Computed values

| Compound | Case | Functional | Remark | E_vac − E_CBM [eV] |
|---|---|---|---|---|
| ordered W0.5Mo0.5S1.75Se0.25 | isolated sheet, biaxial strain ε_∥ = +0.5% | PBE | doubtful | 4.06 |
| CdHgBr4 | sheet | HSE06 | - | 4.64 |
| WMoS3Se | sheet, +1.6% uniaxial strain in its plane, at right angles to a shortest lattice vector | PBEsol | doubtful | 4.15 |
| GeBi2Se4 | isolated sheet | LDA | doubtful | 4.93 |
| SnSSe | isolated sheet, biaxial strain ε_∥ = +3% | r²SCAN+D3(BJ) | doubtful | 5.19 |
| GeSb2SeTe3 | isolated sheet | revPBE | doubtful | 4.67 |
| ordered Sn0.5Ge0.5Se | isolated sheet | RPBE | doubtful | 3.61 |
| boron antimonide | isolated sheet | HSE06@PBE | - | 4.05 |